1. lone gold atom on a free-standing one-layer 1H-MoS₂ membrane with a top-side S vacancy dimer: rev-vdW-DF2 on r²SCAN+rVV10 geometries (remark: not checked against measurements) penetration barrier from above, relative to the landing site 5.01 eV, bottom-to-top penetration barrier (Eb) from the as-landed adsorbed state 3.05 eV
2. an O vacancy in amorphous In2O3, 180-atom sample no. 2: DD-PBE0 (remark: a learned potential made the glass; not checked against measurements; corrected for the glass's own relaxation) long-range migration barrier from the lowest-energy site, charge state +2 0.99 eV